First-principles data

Task: estimate the r2SCAN+rVV10 result for the (103) surface of YbSi2 (I41/amd).
Answer: surface energy γ 1.2 J m⁻²

Q: What does r2SCAN+rVV10 give for Ta$_{3}$Mo$_{2}$C$_{4}$ (R-3m)?
A: The magnetization M is 0.0 μ_B/atom.

Task: estimate the r2SCAN meta-GGA result for La$_{2}$Ru$_{5}$B$_{4}$ (Fmmm).
Answer: density 8.68 g/cm³, E$_{compound}$ − E$_{competing}$ phases 44 meV/atom, crystal binding energy relative to isolated atoms 6.32 eV per atom and DOS(E$_{F}$) 0.60 per eV per atom

Q: What does r2SCAN meta-GGA give for V3W3Si2 (R32)?
A: The magnetization M is 0.0 μ_B/atom.

Task: estimate the r2SCAN+U result for Sr$_{6}$Ni$_{4}$Ga$_{2}$O$_{17}$ (Cc) (NM calculation).
Answer: atomic volume 12 Å3/atom

Q: What does VASP (PBEsol with hybrid band edges) give for GaP incorporating 20% InP and 10^17.7 beryllium atoms per cm³, grown at 850 °C with anion share 0.5 under a hydrogen pressure of 10^−1 bar and subsequently heat-treated at 550 °C?
A: The log₁₀ of the valence-band hole concentration in cm⁻³ is 17.64, the acceptor binding energy is 0.0380 eV, the log₁₀ of the concentration of compensating charges in cm⁻³ is 14.63 and the supersaturation (μ − μ$_{sat}$) is -0.539 eV.

Q: What does r2SCAN meta-GGA give for MnGa$_{4}$ (Im-3m)?
A: The E$_{f}$ is -0.1 eV per atom.

Task: estimate the r2SCAN+U result for NaMoSbO6 (Ima2).
Answer: calculated band gap E$_{g}$ 3.0 eV